| Crystal | Symmetry | Case | Theory | Surface energy averaged over both terminations [J/m^2] | Mean tensile surface stress τ (in-plane average) [N/m] |
|---|---|---|---|---|---|
| (0001) rhombohedral Ni3Cu surface | R-3m, rhombohedral | top layer Ni, then Ni and Ni and, on the other side, top layer Cu, then Ni | DFT-r2SCAN | 1.80 | 1.9 |